Computed values

When the second transition state in the aqueous cleavage of the Ge-H bond of Ge(SiH3)3-H (a cluster model of SiGe) by NH2O⁻ (3 further explicit waters, etchant at 1 mol/L, associative path; at this point: Ge-H breaks and H transfer) is calculated with ωB97M-V/SMD//B3LYP-D4, the Wiberg bond index (WBI) for the Ge-H bond to the departing group is 0.14, the IAO net charge q(Ge) of the central atom is 0.25 e and the IAO partial charge of the leaving hydrogen atom is -0.28 e.